DFT results

* TiRh2Sn (Immm): PBEsol B_0 207 GPa
* Zn3CdSTe3 (R3m): Stillinger-Weber (force field) B_0 63 GPa